Computed values

monoclinic Li2TiTeO6 in P2/c, No. 13 / r2SCAN with independent particles and HSE06's gap / Abbe value 29.1 / polarization anisotropy of the absorption onset 0.40 eV / electronic contribution to the relative permittivity at the independent-particle level 3.88 / maximum theoretical power conversion efficiency (PCE) of a solar absorber layer 500 nm thick 0.0 % / α at λ = 589 nm 0.00 per μm
tetragonal ordered Mg0.5Zn0.5S in P-4m2, No. 115 / r2SCAN with independent particles and HSE06's gap / Abbe value 21.2 / polarization anisotropy of the absorption onset 0.00 eV / electronic contribution to the relative permittivity at the independent-particle level 4.49 / maximum theoretical power conversion efficiency (PCE) of a solar absorber layer 500 nm thick 0.3 % / α at λ = 589 nm 0.00 per μm